Computed values

Compound	Space group	Functional	Volume [Å³ per atom]
Zr2SnO2	I4/mmm	r²SCAN	16.0
AlAu6Si	I-42m	r²SCAN	18.7
Sn2LiK4N3	P2_12_12_1	r²SCAN	27.5
LaF	P63/mmc	r²SCAN	19.7
TaSiN3	P63/mmc	r²SCAN	10.2
TiSn3O5	I4/mmm	r²SCAN+rVV10	16.7
InMg3N3	R3m	r²SCAN	13.4
TaVO4	I41md	r²SCAN+U	11.1